Calculated properties

Q: What does r2SCAN+D3(BJ)-ATM give for orthorhombic AlV2 [Cmcm] (pressurized to 3 GPa)?
A: The calculated band-gap energy is 0.00 eV.